Calculated properties

| compound | space group | system | functional | remark | energy of formation [eV per atom] |
|---|---|---|---|---|---|
| AlTaO4 (aluminum orthotantalate) | P-4m2 | - | DFT (LDA) | - | -3.17 |
| In2GaScN4 | Cm | - | PET-OMat-S (machine-learned potential) | - | -0.49 |
| NaLaS2 (sodium lanthanum disulfide) | I4_1/amd | started as Fdd2 | PBE+D3(BJ) | doubtful: it includes the strain energy of another functional's geometry | -2.00 |
| ScIn3O6 | R3 | - | SevenNet-l3i5 (machine-learned potential) | - | -2.04 |
| Rh3Co2Al5 | C2/m | - | rSCAN | doubtful: it includes the strain energy of another functional's geometry | -0.89 |
| VWN2 | P-3m1 | - | DFT-PBEsol | - | -0.85 |
| Sn3Ge3N8 | Pm | - | PET-MAD-S 1.6 (machine-learned potential) | - | 0.06 |
| ordered TaNbMo0.5W0.5N3 | P-6 | - | DFT (LDA) | doubtful: it includes the strain energy of another functional's geometry | -1.12 |
| Hf3GeO8 | P2/m | - | SCAN | doubtful: it includes the strain energy of another functional's geometry | -3.32 |
| MgZnGe2O6 | R3 | - | DFT-r2SCAN | doubtful: it includes the strain energy of another functional's geometry | -2.09 |
| TiTaO4 | Cmmm | - | DFT-PBE | - | -2.86 |
| Ca2AuAg | Fm-3m | - | PET-OMAD-S (machine-learned potential) | - | -0.53 |